Computed values

When a substrate-free HfO$_2$ film 8 cation layers thick, cut parallel to the (011) plane of the monoclinic P21/c crystal (H$_2$O coverage of 5 per 37 Å² on each side) is calculated with PBEsol on r2SCAN+rVV10 geometries (remark: the same calculation in r2SCAN+rVV10 missed its lab check), the surface energy σ (mean of both faces, relative to the crystal and free H2O at 0 K) is -0.89 J m⁻² and the energy of adsorption on the initially bare film, per H$_2$O (negative when energetically favoured) is -1.175 eV.
When rutile-phase TiO$_2$ ((101) film strained 25% of the way to the lattice of WO2, space group P1, the ideal rutile cell's axes, single domain at 0 K and fixed strain) is calculated with r2SCAN+rVV10 with PBEsol's Born charges and ε∞ (remark: this method missed its lab check; its symmetry isn't settled; undoped rutile TiO2 comes out much too soft), the mean zero-frequency dielectric permittivity ε(0) is 319, the zero-frequency dielectric constant for E ⊥ film plane is 326, the static dielectric constant ε$_0$ in the a direction is 223, the static κ along the b axis is 259 and the zero-frequency relative permittivity for E ∥ c is 474.
We ran r2SCAN ΔSCF on r2SCAN+rVV10 geometries on a Si atom (in Cl4Si2; bonded to 2 Cl and Si, and to 2 Ru of the surface) of reacted Si2Cl6 (split into Cl4Si2 (on O and Ru) and 2 × Cl (on Ru)) on (2×2)-O/Ru(0001) (0.25 ML, hcp hollow) (adsorbate coverage of 0.99 per nm²) (remark: not checked against measurements; other products may be lower) and found that its Si 2p3/2 binding energy shift with respect to Si bound to 3 Cl and another Si in gaseous Si$_2$Cl$_6$ (adsorbate-free surface's work function added) is -3.38 eV, its silicon 2p3/2 binding energy shift excluding final-state relaxation (measured from Si with 3 Cl and one Si as bonded neighbours in Si$_2$Cl$_6$ vapour, aligned to the vacuum level by adding the adsorbate-free work function) is -0.72 eV and its ΔBE_final-state(Si 2p3/2) relative to Si bonded to 3 Cl and Si in Si$_2$Cl$_6$(g) after adding Φ of the adsorbate-free surface is -2.66 eV.
We ran RPBE//rev-vdW-DF2 on AlClI* -> AlI* + Cl* on γ-TiAl(110) with Al termination and found that its forward activation barrier from the adsorbed reactant is 0.33 eV.
We ran HSE06 ΔSCF on r2SCAN+rVV10 geometries on a Hf atom (in C6H16HfN2; bonded to 2 N, and to 2 O of the surface) of the adsorbed product of the step O-Hf(NEtMe)3* + H → O-Hf(NEtMe)2* + HNEtMe (earlier: Hf(NEtMe)4 binds at O-H and loses NEtMe as HNEtMe) on low-cristobalite SiO$_2$ (101) facet terminated by single silanols at 4.9/nm² (adsorbate coverage of 0.61 per nm²) (remark: not checked against measurements; the product may have lower forms; about the mean of a spin-split line; less sure for a transition metal in a compound) and found that its chemical shift of the Hf 4f7/2 binding energy relative to hafnium bonded to 4 nitrogen atoms in gaseous tetrakis(ethylmethylamido)hafnium is 0.59 eV.
When the gas-phase EI fragmentation pathway Sn(OAc)$_2$ + e⁻ → [Sn(OAc)]⁺ + OAc + 2e⁻ is calculated with PBE0-D3(BJ)//ωB97X-D3(BJ) (remark: not checked against measurements), the 0 K thermochemical limit for the reaction is 10.57 eV.
We ran optB88-vdW//rev-vdW-DF2 on PH$_3$/Rh(111) (remark: the same calculation in rev-vdW-DF2 missed its lab check on binding energies) and found that its harmonic ΔG$_{ads}$ at 200 °C, 10 Pa is -0.54 eV, its harmonic ΔG$_{ads}$ at 300 °C, 10 Pa is -0.32 eV and its harmonic ΔG$_{ads}$ at 400 °C, 10 Pa is -0.10 eV.
When a nitrogen substitutional on tellurium (NTe) in α-GeTe (space group R3m) is calculated with DD-RSH-CAM + a hydrogenic model with r2SCAN's band mass (remark: spin-orbit coupling matters here, and is left out; this method missed its lab check), the (0/-1) thermodynamic transition level above the valence band edge is 0.00 eV and the (0/-1) thermodynamic transition level below the conduction band edge is 0.55 eV.
When an isolated pair of neutral Pd and Xe atoms (lowest electronic state found, relative to the separate atoms) is calculated with scalar-relativistic CCSD(T) (remark: not checked against measurements), the E$_{int}$ at R = 1 Å is 283.2 eV, the E$_{int}$ at R = 1.1 Å is 179.3 eV, the E$_{int}$ at R = 1.2 Å is 113.9 eV, the E$_{int}$ at R = 1.3 Å is 72.78 eV, the E$_{int}$ at R = 1.4 Å is 46.73 eV and the E$_{int}$ at R = 1.5 Å is 30.00 eV.
When a molybdenum substitutional on copper (MoCu) in cubic Cu$_2$O (space group Pn-3m) (best-case growth conditions for incorporation, μ_Mo = -3.67 eV and μ_Cu = 0 eV with the elemental standard states as zero) is calculated with r2SCAN with HSE06 band edges (remark: not converged with the cell's size; the defect may not keep this charge in a larger cell; an unsure finite-size correction; not checked against measurements), the formation energy in the +3 charge state with the Fermi level at the valence band maximum is 4.31 eV.
When the gas-phase dissociative electron attachment e⁻ + SF2Cl → SFCl⁻ + F is calculated with PBE0-D3(BJ)//ωB97X-D3(BJ) (remark: not checked against measurements), the 0 K thermochemical limit for the reaction is 0.38 eV.
When the reaction RhBr$_4$(g) + e⁻ → RhBr$_3$⁺(g) + Br(g) + 2e⁻ is calculated with ωB97M-V//ωB97X-D3(BJ) (remark: not checked against measurements; a ground state's spin is unsure), the 0 K thermochemical limit for the reaction is 11.11 eV.
When the Σ35 (513)[11-2] symmetric tilt grain boundary in L12 Al3Sc is calculated with r²SCAN (remark: not checked against measurements), the grain boundary formation energy is 1.057 J m⁻² and the area-normalised excess volume is 0.42 Å.
When single-atom Cu on a suspended graphene sheet with a 4N-substituted divacancy rim is calculated with HSE06+rVV10 on r2SCAN+rVV10 geometries (remark: the same calculation in r2SCAN+rVV10 missed its lab check), the E$_{ads}$ at the most favorable site, referenced to the isolated atom, positive for binding is 5.55 eV and the relative energy of the deepest site (zero: adatom on pristine sheet) is -5.30 eV.
When the reaction of HF with the Si native oxide cluster model Si(OSiH$_3$)$_2$(SiH$_3$)-H in water, breaking the Si–H bond (1 M etchant, 3 more waters treated explicitly, associative channel) is calculated with PBE0-D3(BJ)/SMD//B3LYP-D4 (remark: this method missed its lab check), the largest free energy barrier at 25 °C measured from the reactants or any preceding minimum is 73.1 kJ/mol and the common logarithm of the transition-state theory (TST) rate per bond per second in 1 molar etchant at 25 °C is 0.0.
We ran ωB97X-D3(BJ) on gaseous FeI(CO)4⁻ (singlet, anion of: tetracarbonyliodoiron) and found that its distance between Fe and I is 2.641 Å, its smallest iron–carbon internuclear separation (central atom to ligand) is 1.745 Å, its longest center-to-ligand Fe–C distance is 1.791 Å, its smallest C–Fe–C bond angle is 93 °, its largest C–Fe–C bond angle is 120 ° and its minimum C-Fe-I angle is 87 °.
We ran ωB97M-V/SMD//B3LYP-D4 on the wet-etch step in which aqueous H$_2$O$_2$ breaks the Mo-O bond of the MoO$_3$ cluster model MoO$_2$(OH)-OMoO$_2$OH while keeping its own O-O bond (microsolvated by 3 extra waters, 1 mol/L etchant, metal binds the entering ligand first) (remark: this method missed its lab check; the metal has fewer neighbors than in many solids, so may react far more easily than its film; the metal may hold too few waters; ωB97M-V's barriers on metals are below measured ones; forms with a further bridge, which can be much lower, were left out) and found that its largest free energy barrier at 25 °C measured from the reactants or any preceding minimum is 54.2 kJ/mol and its common logarithm of the transition-state theory (TST) rate per bond per second in 1 molar etchant at 25 °C is 3.3.
When dicarbonyl(methylcyclopentadienyl)(nitrosyl)molybdenum adsorbed on bare W(110) (1.13 nm² cell) is calculated with optB88-vdW//r2SCAN+rVV10 (remark: not checked against measurements; the adsorbed molecule has a nearly broken bond), the non-dissociative adsorption energy (negative if bound) is -6.00 eV.
We ran r2SCAN+rVV10 on CaZrO$_3$ perovskite ((001) thin film at a biaxial misfit strain of 0%, Pnma symmetry) (remark: not checked against measurements) and found that its O character of the VBM is 0.96, its normalized projection of the CBM onto Zr atoms is 0.86, its normalized projection of the CBM onto O atoms is 0.08 and its normalized projection of the CBM onto Ca atoms is 0.06.
We ran r2SCAN with HSE06 band edges on a beryllium substitutional on zinc (BeZn) in rhombohedral GaInZnO$_4$ (space group R3m) (best-case growth conditions for incorporation, μ_Be = -4.85 eV and μ_Zn = -2.18 eV with the elemental standard states as zero) (remark: not checked against measurements) and found that its formation energy in the +2 charge state with the Fermi level at the valence band maximum is 0.29 eV, its formation energy in the 0 charge state with the Fermi level at the valence band maximum is 0.92 eV and its ΔH$_f$ (E$_F$ = E$_{VBM}$ + E$_g$/2) is 0.92 eV.
We ran DLPNO-CCSD(T)/CBS//B3LYP-D4 plus ωB97M-V/SMD solvation on the aqueous reaction H2O + V(O)(OH)2(OV(O)(OH)2) → V(O)(OH)3 + V(O)(OH)3 (undissociated molecules at 1 mol/L in pure water, no explicit solvent) (remark: checked against only a few measurements; a large T1 diagnostic) and found that its Gibbs free energy change for the reaction at 25 °C is 17.9 kJ/mol.
When the reaction Al(N(CH3)2)(EtCp)* → Al(N(CH3)2)* + (EtCp)* on Al/Ir-terminated IrAl(110) is calculated with r2SCAN+rVV10//rev-vdW-DF2 (remark: the same calculation in rev-vdW-DF2 missed its lab check), the forward activation barrier from the adsorbed reactant is 0.48 eV.
When a Ga atom (bonded to 5 O; 2.70 Å from the defect) at interstitial H (charge +1; as a hydroxyl; nearest metals In at 2.7 Å, Ga at 2.7 Å, In at 2.7 Å, In at 2.8 Å and In at 2.9 Å) in amorphous In-Ga-Zn-O (In:Ga:Zn = 4:1:1) is calculated with HSE06 on r2SCAN geometries (remark: such values missed their lab check; a learned potential made the glass), the ⁷¹Ga quadrupole coupling constant (C_Q) is -16.1 MHz.
We ran PBE0-D3(BJ)/SMD//B3LYP-D4 on oxidative attack by peroxyacetic acid on the Si–H bond of Si(OH)F$_2$-H in aqueous medium (multistep oxidation in 1 M etchant with 3 extra explicit solvent waters) (remark: this method missed its lab check; in ωB97M-V/SMD it lies below a neighboring minimum, so is no barrier from that side) and found that its Gibbs free energy change from the isolated reactants to the second transition state (hydrogen transfer) at 25 °C is 33.4 kJ/mol.
When solid Sn(C6H10NS2)2(C4H9)2 (C6H10NS2 has SMILES S=C([S-])N1CCCCC1, C4H9 has SMILES [CH2-]CCC) (molecular solid, C2/c, 2 f.u. per primitive cell) is calculated with rev-vdW-DF2, the average Sn–S bond length is 2.582 Å, the average Sn–C bond length is 2.176 Å, the closest intermolecular S···H contact is 2.71 Å, the closest intermolecular C···H contact is 2.73 Å and the shortest intermolecular d(N···N) is 3.20 Å.
When the reaction [CHO2]* + MoO2Cl2 → Cl* + [CHO2]MoO2Cl* at a full inhibitor layer of HCOOH (bound by HCOOH + OH* → CHO2* + H2O; 4.5 per nm²) on a-Al$_2$O$_3$ with an OH site density of 7.2 sites/nm² (surface cell area 1.11 nm², p = 10 Pa) is calculated with transition-state theory on HSE06-D3(BJ)//r2SCAN+rVV10 (remark: not checked against measurements; an unconfirmed saddle; one patch of a glass that a learned potential made; the slab has a lower form; with estimated vibrations), the log10[k(400 °C)/s⁻¹] for the adsorbed precursor state reacting is 1.2.
When rutile TiO$_2$ with 2 Ti replaced by Ga and 1 oxygen vacancy in a supercell of 8 formula units (coherent epitaxial (110) film on SnO$_2$, most stable of the arrangements tested, P1 structure) is calculated with HSE06 on r2SCAN+rVV10 geometries (remark: not checked against measurements; for one orientation of the dopants), the calculated energy gap is 3.93 eV.
When the gas-phase reaction SiCl3(NEtMe) → SiCl2(NEtMe) + Cl is calculated with ωB97M(2)//PBE0-D3(BJ), the DH_298 (bond dissociation enthalpy) is 464.0 kJ/mol.
We ran r2SCAN on HSE06 geometries on a gallium-on-nitrogen antisite defect (GaN) in hexagonal GaN (charge +2, spin 1, about C3v symmetry, nucleus: N with 4 Ga at 1.91 to 1.96 Å, 3.28 Å from the atom with the most spin, mean of 6 alike) (remark: in a test radical the isotropic part was over 25% off the all-electron value) and found that its isotropic hyperfine parameter A$_{iso}$ of ¹⁴N is 8.51 MHz and its dipolar hyperfine coupling T of ¹⁴N (A∥ = A$_{iso}$ + 2T) is 2.10 MHz.
We ran r2SCAN with HSE06 band edges on a nickel substitutional on cadmium (NiCd) in cubic CdS (space group F-43m) (remark: such peaks were too low in GaN; this method missed its lab check on levels) and found that its PL peak position for radiative electron capture by the +1 charge state is 1.32 eV.
When the reaction Ti(NH3)CpCl3* → Ti(NH2)CpCl3* + H* on N/Ti-terminated TiN(100) is calculated with RPBE//rev-vdW-DF2, the forward activation barrier from the adsorbed reactant is 0.73 eV.
When Sb-doped SiGe (F-43m, 6.25% of Si sites substituted, 1.5×10²¹ cm⁻³) (ordered alloy supercell, periodic charge-neutral doping, pristine r2SCAN lattice constants, SOC not included) is calculated with HSE06 on r2SCAN geometries (remark: this method missed its lab check; the sampled k-points may miss some valleys), the optical effective mass of the undoped host with the same number of electrons added in a jellium background is 0.374 m_0 and the bare plasma energy of the jellium-doped host at the same electron density is 2.32 eV.